DFT results

When GaBr$_{2}$I (space group #12) (4 GPa) is calculated with rVV10, the V/N is 30 Å3/atom. We ran DD-RSH-CAM on gamma-indium(II) selenide ([1-100] axis strained by -3%, remaining dimensions unchanged) and found that its calculated minimum direct band gap is 1.724 eV. Measurements on unstrained InSe (rhombohedral, R3m) find a smallest direct gap of 1.35 eV. We ran AM05 on Mg3La3Zn2Al (space group P-62m) and found that its density of states N(E) averaged over approximately E$_{F}$ ± 0.2 eV is 0.764 states/eV per atom. We ran SevenNet-l3i5 (machine-learned potential) on TiHfIr$_{2}$ (space group #123) and found that its bulk elastic modulus is 182 GPa. We ran OFR2 on Ta$_{5}$Mo$_{3}$ (space group #25) and found that its V/N is 17 Å3/atom. We ran HSE06 on TiVSi$_{2}$ (space group #71) (remark: doubtful: it includes the strain energy of another functional's geometry) and found that its formation energy is -0.5 eV atom⁻¹. We ran HSE06 on spinel magnesium orthogermanate and found that its calculated E$_{gap}$ is 5.2 eV. When Mg2GeO4 (spinel, Fd-3m) is measured, the optical gap is 5.1 eV (film, spectroscopic ellipsometry). We ran r2SCAN+rVV10 on RhPt$_{2}$Zn$_{3}$ (space group #123) and found that its formation energy is -0.6 eV atom⁻¹. We ran WC on ScTiMn$_{4}$ (space group #216) ((111) in-plane biaxial strain of -2%) and found that its magnetic moment per atom is 0.3 μ_B/atom. We ran LDA on Zr$_{2}$RuHg (space group #123) (keeping the Zr$_{2}$RuZn lattice) and found that its density of states N(E) averaged over approximately E$_{F}$ ± 0.2 eV is 0.770 states/eV per atom and its average v$_{F}$ is 3.545 10⁵ m/s. When WMoRu$_{4}$Ag$_{2}$ (space group #38) is calculated with HSE06 (remark: doubtful: it includes the strain energy of another functional's geometry), the formation energy is 0.4 eV atom⁻¹. When InGa3AlAs5 (space group R3m) is calculated with r2SCAN+D3(BJ)+SOC, the V/N is 24 Å3/atom.